First-principles data

At the rev-vdW-DF2 level, SiBr2/HfSi(210) (Si termination, lattice parameters b < c < a) (remark: some starts fell apart, so it may be short-lived) shows a ΔE_ZPE upon adsorption of 0.02 eV, a sum of net atomic Bader charges over the adsorbate of -0.71 e, a work function change upon adsorption at one adsorbate per 1.07 nm² of 0.13 eV and a highest harmonic vibrational frequency of the adsorbate of 308 1/cm.

At the DD-PBE0 on HSE06 geometries level, a vacancy of O in InGaZnO4 [P2/m] (Ga and Zn ordered in rows, charge +1, spin 1/2, on the O site with 3 In and 1 Zn at a mean 2.12 Å, about Cs symmetry, nucleus: Ga with 5 O at 1.86 to 2.13 Å, 3.59 Å from the atom with the most spin, mean of 2 alike) (remark: this charge is never the stable one; the isotropic part lacks core polarization) shows a ⁶⁹Ga isotropic hyperfine coupling of 49.9 MHz and a b(⁶⁹Ga) (axial hf term, A∥ = a + 2b) of 1.40 MHz.

According to r²SCAN, Zn2SnO4 (P4122) with Ti on 3.12% of the Zn sites (7.7×10²⁰ cm⁻³) (periodic array of neutral dopants, site beside 6 O, at the undoped r2SCAN lattice, no spin-orbit coupling) (remark: not checked against measurements) has a proportion of the CBM wavefunction residing on Ti of 0.6 % and a CBM exchange splitting ΔEex (minority − majority) of 0.008 eV.

According to optB86b-vdW on r2SCAN geometries, migration of the palladium interstitial in AlTi2C [P63/mmc] (remark: not checked against measurements) has an in-plane migration barrier, (001) plane of 0.45 eV, an Em (3D), upper bound of 7.41 eV and a highest saddle-point energy along the Pd diffusion path relative to bulk Pd of 0.27 eV.

At the r2SCAN+rVV10 level, the band of the bend of NH bonded to three Al (the lower in wavenumber of 2 such; one mode per cell) at the reacting site before the step N-H* + Hf(NEtMe)4 → N-Hf(NEtMe)3* + HNEtMe on NH2/H-terminated AlN(10-10) (one NH2 on each surface Al, one H on each surface N) (0.9 nm² surface cell) (remark: not checked against measurements) shows an absolute IR intensity A per cell (E-field perpendicular to the surface) of 0.7 km/mol.

At the rev-vdW-DF2 with HSE06 band edges level, a lead-for-calcium substitution (PbCa) in CaF2 [Fm-3m] (atoms exchanged with reservoirs of the pure elements) (remark: not checked against measurements) shows an E_form (EF at midgap) of 5.27 eV and a q minimizing the formation energy E_f(q) at EF = Eg/2 above the VBM of 0.00 e.

According to r²SCAN, B on Ga's site next to a vacancy of Ga in wurtzite GaN [P63mc] (charge -1, C1 symmetry, local vibrational mode: the 3rd highest of 6 found about its light atoms, in a phonon gap) (remark: its lab check passed, but had no case like this) has a wave number within the harmonic approximation of 484 1/cm and a harmonic LVM frequency for ¹⁰B instead of ¹¹B at the defect B site of 487 1/cm.

According to HISS, interstitial oxygen in amorphous indium gallium zinc oxide (In:Ga:Zn = 1:2:1) (remark: a learned potential made the glass; not checked against measurements; it may sooner change its charge at some sites; a lower hop is often missed) has a standard deviation over sites of the lowest single-hop barrier (charge -2, the spare oxide ion moves on) of 0.38 eV.

At the ωB97M-V/SMD//B3LYP-D4 level, the aqueous cleavage of the Si-C bond of SiF3-CH2F (a cluster model of a low-k film, as made or after a plasma) by acid hydrolysis with H3O⁺ (3 further explicit waters, etchant at 1 mol/L, associative path) (remark: this method missed its lab check; probably too high, as the hydronium must stay beside the bond) shows an electronic energy of the reactant complex relative to the isolated reactants of -21.3 kJ mol⁻¹, a TS1 electronic energy relative to infinitely separated reactants (Si-O bond forming, H transferring) of -19.8 kJ mol⁻¹, an electronic energy change from the separated reactants to the first intermediate (adduct) of -31.6 kJ mol⁻¹, a ΔE(TS2, 2 H transfers) relative to separated reactants of -9.3 kJ mol⁻¹, a ΔE_elec of INT2 (adduct) vs. separated reactants of -22.0 kJ mol⁻¹ and an electronic energy of the third transition state relative to the separated reactants (Si-O forms, Si-C breaks and H transfer) of 103.1 kJ/mol.

According to LC-ωPBE-D3(BJ)/SMD//B3LYP-D4, the aqueous cleavage of the Al-O bond of [Al(OH)3-OSi(OH)3]⁻ (a cluster model of a silicate of Al) by HF2⁻ (3 further explicit waters, etchant at 1 mol/L, a path on which the metal first binds the new group) (remark: this method missed its lab check; continuum solvation is poor at so high a charge; includes the metal's uptake of water; the metal may hold too few waters; forms with a further bridge, which can be much lower, were left out) has a ΔG at 25 °C from the separated reactants to the first transition state (Al–F bond formation with hydrogen transfer) of 35.4 kJ mol⁻¹ and a G(TS2) − ΣG(isolated reactants) for the Al–F bond-forming step at 25 °C of -8.2 kJ mol⁻¹.

According to RPBE//rev-vdW-DF2, *MoOF4 → *MoF4 + *O on Mo(110) predosed with oxygen to 10.7 atoms nm⁻² (supercell area of 1.12 nm²) (remark: the layer has a lower arrangement that the search missed; the layer rearranges into a higher form than its reference, and a lower one may exist) has an ETS − E(gas-phase reactant) of 1.19 eV and a ΔΔE_TS (covered − clean, each vs. gas phase) of 3.10 eV.

According to HSE06, a carbon interstitial (C_i) in trigonal Te [P3121] (remark: an unsure finite-size correction; a lower state may be missing; spin-orbit coupling matters here, and is left out; a charge may not be stable; this method missed its lab check) has a (2+/1+) level's depth below the conduction band minimum of 0.49 eV, a (1+/0) level's depth below the conduction band minimum of 0.39 eV and a (0/1−) level's depth below the conduction band minimum of 0.29 eV.

According to ωB97M-V//ωB97X-D3(BJ), the gas-phase dissociative ionization e⁻ + NbPhCl4 → NbCl4⁺ + Ph + 2 e⁻ (remark: not checked against measurements) has a 0 K thermochemical threshold energy of 9.92 eV.

According to r2SCAN ΔSCF, indium gallium oxide (amorphous, 1 In per 2 Ga) (defect-free quenched configuration #7) (remark: such values missed their lab check; a learned potential made the glass) has a shift in mean XPS binding energy difference (O 1s − In 3d), referenced to crystalline In2O3 of 0.31 eV and an offset of the mean oxygen 1s minus gallium 2p binding-energy difference from the crystalline beta-Ga2O3 value of -0.15 eV.

According to optB88-vdW//rev-vdW-DF2, CCHCHCHC_ads → CCHCHCC_ads + H_ads on silicon-terminated Mo5Si3(110) (remark: not checked against measurements) has a ΔE_rxn (species adsorbed separately) of 0.47 eV.

At the rev-vdW-DF2 level, the reaction Co(tmeda)Cl2* → Co(tmeda)Cl* + Cl* on Co/Si-terminated CoSi(100) precovered with 14.1 Si per nm² (1.56 nm² cell, tmeda: tetramethylethylenediamine) (remark: this method missed its lab check on clean surfaces' barriers; the surface itself rearranges; the clean surface was searched harder than the layer; it binds differently on the clean surface) shows a ΔΔE_TS (covered − clean, each vs. gas phase) of 1.42 eV.